We ran HSE06@PBE on a sheet of WAsBr (remark: doubtful) and found that its conduction band minimum below the vacuum level is 4.69 eV.

When a sheet of GeBi<sub>2</sub>Te<sub>4</sub> (biaxial in-plane strain ε = -0.5%) is calculated with GGA-PBEsol (remark: doubtful), the conduction band minimum below the vacuum level is 4.15 eV.

When a sheet of MoSeTe (biaxial in-plane strain ε = +1.2%) is calculated with LDA, the conduction band minimum below the vacuum level is 4.31 eV.

We ran HSE06@PBE on a sheet of NaBiCl<sub>4</sub> (biaxial in-plane strain ε = +4%) and found that its conduction band minimum below the vacuum level is 4.54 eV.

When a sheet of Ge<sub>2</sub>PBr (uniaxial strain ε<sub>xx</sub> = +1.2%, x ∥ shortest lattice vector) is calculated with HSE06@PBE, the conduction band minimum below the vacuum level is 4.21 eV.

When a sheet of HfZrO<sub>3</sub>Te (uniaxial strain ε<sub>xx</sub> = +2%, x ∥ shortest lattice vector) is calculated with MS2, the conduction band minimum below the vacuum level is 4.22 eV.

When a sheet of ordered WSe<sub>1.75</sub>S<sub>0.25</sub> is calculated with GGA-PBEsol (remark: doubtful), the conduction band minimum below the vacuum level is 3.47 eV.

When a sheet of In<sub>3</sub>GaSe<sub>3</sub>S (biaxial in-plane strain ε = +2.4%) is calculated with revPBE+D3(BJ), the conduction band minimum below the vacuum level is 4.41 eV.

When a sheet of ZrS<sub>2</sub> (using the ZrSe<sub>2</sub> cell parameters) is calculated with GGA-PBE, the conduction band minimum below the vacuum level is 5.12 eV.

When a sheet of Hg2WO4 is calculated with HSE06@PBE, the conduction band minimum below the vacuum level is 3.22 eV.

When a sheet of SnPtS2Se2 (+2.4% biaxial strain in its plane) is calculated with RPBE (remark: doubtful), the conduction band minimum below the vacuum level is 4.83 eV.

We ran HSE on a sheet of Sb<sub>2</sub>STe<sub>2</sub> (biaxial in-plane strain ε = +1.5%) (remark: doubtful) and found that its conduction band minimum below the vacuum level is 4.04 eV.

We ran PBE+D3 on a sheet of SnMgO<sub>2</sub> (remark: doubtful) and found that its conduction band minimum below the vacuum level is 1.27 eV.

We ran r²SCAN on a sheet of CuF<sub>2</sub> and found that its conduction band minimum below the vacuum level is 6.42 eV.

We ran r²SCAN on a sheet of ZrHfP2Cl2 (remark: doubtful) and found that its conduction band minimum below the vacuum level is 4.63 eV.

When a sheet of SnSSe is calculated with GGA-PBE, the conduction band minimum below the vacuum level is 5.25 eV.